Calculated properties

PBEsol gives wurtzite-type GaN with calcium substituted on 4.17% and germanium on 4.17% of the cation sites (unstressed, one Ga44Ca2Ge2N48 SQS, uniform polarity inversion across the flat-layer hexagonal state) (remark: the same calculation in r2SCAN+rVV10 missed its lab check; real films switch at far lower fields) an intrinsic coercive field from the path's steepest slope (forward) of 39.9 MV/cm and an intrinsic coercive field from the path's steepest slope (backward) of 40.0 MV/cm.